{"formula": "perovskite magnesium metagermanate", "sg": "Pnma, No. 62", "expt.": "bulk modulus = 229 GPa (perovskite)", "xc": "SevenNet-0 (machine-learned potential)", "bulk modulus [GPa]": 186}
{"formula": "AlGaAs₂", "sg": "P4/mmm, No. 123", "xc": "DFT (LDA)", "bulk modulus [GPa]": 92}